With DFT (r2SCAN), we obtain for La2YIr2 in P4/mbm a ΔHf of -0.68 eV atom⁻¹. With DFT (r2SCAN), we obtain for YTi2Si4 in Immm a ΔHf of -0.63 eV atom⁻¹. With DFT (r2SCAN), we obtain for La2RhCuAs2O2 in P-4m2 a ΔHf of -2.02 eV atom⁻¹. Calculations on Mg5Ga2Bi in I4/mcm with DFT (r2SCAN) yield a ΔHf of -0.14 eV atom⁻¹. Calculations on Ca3Zn2In3 in Cmcm with DFT (r2SCAN) yield a ΔHf of -0.47 eV atom⁻¹. Calculations on KLiPuCl5 in C2/c with r2SCAN+U yield a ΔHf of -2.29 eV atom⁻¹. Calculations on Sr2VO4 in Pna21 with r2SCAN+U yield a ΔHf of -2.99 eV atom⁻¹. Calculations on Ba3YPd2O9 in P-3m1 with DFT (r2SCAN) yield a ΔHf of -2.10 eV atom⁻¹. With DFT (r2SCAN), we obtain for Sr2RhHfO6 in Fm-3m a ΔHf of -2.74 eV atom⁻¹. Calculations on NpIn7 in Fm-3m with DFT (r2SCAN) yield a ΔHf of -0.17 eV atom⁻¹. With DFT (r2SCAN), we obtain for Y2Ni3PtGe4 in P-4m2 a ΔHf of -0.78 eV atom⁻¹. Calculations on V5Al3 in I4/mmm with DFT (r2SCAN) yield a ΔHf of -0.21 eV atom⁻¹. With DFT (r2SCAN), we obtain for AuGaSn in Cmc21 a ΔHf of -0.09 eV atom⁻¹. Calculations on Fe2Co5AlB2 in P4/mbm with DFT (r2SCAN) yield a ΔHf of -0.23 eV atom⁻¹. Calculations on K3AgO2 in Ibam with DFT (r2SCAN) yield a ΔHf of -1.05 eV atom⁻¹. Calculations on NbV2Ga3 in Cmmm with DFT (r2SCAN) yield a ΔHf of -0.29 eV atom⁻¹. With DFT (r2SCAN), we obtain for CeEuB8 in Cmmm a ΔHf of -0.60 eV atom⁻¹. Calculations on TiNiAl5 in P4/mmm with DFT (r2SCAN) yield a ΔHf of -0.45 eV atom⁻¹. With DFT (r2SCAN), we obtain for RbAgIrF6 in C2 a ΔHf of -1.93 eV atom⁻¹. With r2SCAN+rVV10, we obtain for Cs2PtSe2 in Immm a ΔHf of -1.09 eV atom⁻¹. Calculations on Zn4Al3 in C2/m with DFT (r2SCAN) yield a ΔHf of 0.08 eV atom⁻¹. Calculations on A-site-ordered perovskite YbCu3Mn4O12 with r2SCAN+U yield a ΔHf of -1.80 eV atom⁻¹. With DFT (r2SCAN), we obtain for Ni3InSnS2 in R-3m a ΔHf of -0.42 eV atom⁻¹. With DFT (r2SCAN), we obtain for CaCuSi2 in P21/m a ΔHf of -0.43 eV atom⁻¹. With DFT (r2SCAN), we obtain for Ni15GaGe4 in P4/mmm a ΔHf of -0.25 eV atom⁻¹. Calculations on Tl2CaGeBr6 in R3 with r2SCAN+rVV10 yield a ΔHf of -1.21 eV atom⁻¹. Calculations on AcPdI in R-3m with r2SCAN+rVV10 yield a ΔHf of -1.26 eV atom⁻¹. With DFT (r2SCAN), we obtain for AmVO4 in Fddd a ΔHf of -3.01 eV atom⁻¹. With r2SCAN+rVV10, we obtain for BaCaIrGa in R3m a ΔHf of -0.46 eV atom⁻¹. Calculations on Zr5PtZn4 in P4/mmm with DFT (r2SCAN) yield a ΔHf of -0.45 eV atom⁻¹. With r2SCAN+rVV10, we obtain for K2Na2CeS4 in C2/m a ΔHf of -1.60 eV atom⁻¹. Calculations on MnCrNbTe4 in Cm with DFT (r2SCAN) yield a ΔHf of -0.45 eV atom⁻¹.